Computed values

We ran LDA on TaPbS2 in P-6m2 and found that its atomic volume is 20.9 Å3/atom.